Calculated properties

CaNiSi3 (I4mm), neutral Si vacancy (4-fold site), 25-atom cell; GGA-PBEsol; electronic density of states near the Fermi level (within about 0.4 eV) 0.329 states/eV per atom
MgLaGa2Al (I-4m2); v2-sregTM; calculated band gap Eg 0.00 eV